DFT results

[GLLB-SC] CaCN2 (space group R-3m), +3% shear deformation between [0001] and [1-100]: conduction-band effective mass = 0.62 m_e
[DFT (PBEsol)] Sn3SiO8 (space group P2/m): conduction-band effective mass = 0.22 m_e
[revPBE] B3 AlP: conduction-band effective mass = 0.34 m_e
[DFT (PBE)] Sc2Sb2SeS2Te3, sheet: conduction-band effective mass = 0.44 m_e
[rev-vdW-DF2] YGaAl4N6 (space group Cm), (001) biaxial strain, ε = +1%: conduction-band effective mass = 0.29 m_e
[DFT (PBEsol)] HfZrO4 (space group Pc), +0.8% uniaxial strain along [010] (remark: doubtful): conduction-band effective mass = 1.88 m_e
[r2SCAN+D3(BJ)-ATM] Se (space group P3121) (remark: doubtful: it relaxed to a cell whose proportions differ from the given one's by over 8%): conduction-band effective mass = 0.23 m_e
[DFT-LDA] Pb2ZrTiO6 (space group P4/mmm), under an applied pressure of 3 GPa (remark: doubtful): conduction-band effective mass = 0.68 m_e
[DFT (PBEsol)] BaSrHfSnO6 (space group Pmmm), uniaxial strain ∥ [010]: -0.8%: conduction-band effective mass = 0.35 m_e
[rev-vdW-DF2] Mo4SSe7 (space group P3m1), +1% biaxial strain in the (0001) plane: conduction-band effective mass = 0.70 m_e
[r2SCAN+rVV10] Sc2Ga2AlN5 (space group R3m): conduction-band effective mass = 0.41 m_e
[DFT (PBE)] MgZnTi2O6 (space group R3) (remark: doubtful): conduction-band effective mass = 3.14 m_e